Computed values

At the ωB97X-D3(BJ) level, gaseous ReO3Br⁺ (doublet, cation of: bromotrioxorhenium) shows a highest Hirshfeld atomic spin density on any O atom of 0.89 and a Hirshfeld spin population on the Br atom of -0.02.
According to ωB97X-D3(BJ), gaseous MoO2Cl2(NMe3)⁺ (doublet, in loosely held pieces, cation of: dichlorodioxo(trimethylamine)molybdenum) has a highest Hirshfeld atomic spin density on any O atom of 0.01 and a Hirshfeld ρs per Cl atom of 0.00.
At the ωB97X-D3(BJ) level, gaseous VO2F⁺ (doublet, cation of: fluorodioxovanadium) shows a highest Hirshfeld atomic spin density on any O atom of 0.92 and a Hirshfeld spin population on the F atom of -0.01.
According to ωB97X-D3(BJ), gaseous WO2H2⁺ (doublet, cation of: dihydridodioxotungsten) has a highest Hirshfeld atomic spin density on any O atom of 0.86 and a Hirshfeld ρs per H atom of 0.00.
At the ωB97X-D3(BJ) level, gaseous TaO2Cl⁺ (doublet, cation of: chlorodioxotantalum) shows a highest Hirshfeld atomic spin density on any O atom of 0.85 and a Hirshfeld spin population on the Cl atom of 0.00.